With r2SCAN meta-GGA, we obtain for an O vacancy near the interface of Al2SiO5 on GaN(0001) (0.8 Å into the amorphous Al2SiO5 from interface 1, the Ga face, (0001), of GaN against Al2SiO5, total charge 0, reaction: the O vacancy + H2 → 2 H on its cations) (remark: one path at one site in one model; not checked against measurements) a TS energy referenced to the separated reactants, neutral site and gas-phase H<sub>2</sub> of 1.31 eV and a relative energy of the final state (zero: separated neutral site and H<sub>2</sub> gas molecule) of 0.12 eV.